amorphous InGaZnO4 of low density (4.75 g/cm³), Ga atom (bonded to 4 O; 3.42 Å from the defect) at an O vacancy (charge +2; the missing O was bonded to 1 In, 1 Ga and 1 Zn; nearest metals Ga at 2.1 Å, In at 2.5 Å, Zn at 2.5 Å, In at 3.3 Å and Ga at 3.4 Å) by DFT (r2SCAN) (remark: such values missed their lab check; a learned potential made the glass) => quadrupole interaction constant C_Q of the ⁷¹Ga nucleus -12.0 MHz, asymmetry parameter of the nuclear quadrupole interaction 0.73
Ti,C-codoped wurtzite Al0.67Sc0.33N with 8.33% of the cation sites occupied by Ti and 8.33% of the anion sites by C, stress-free, one quasi-random Al28Sc16Ti4C4N44 cell by DFT-PBEsol (remark: the same calculation in r2SCAN+rVV10 missed its lab check) => ε_∞,⊥ 6.10, ε_zz^∞ (z ∥ c) 6.58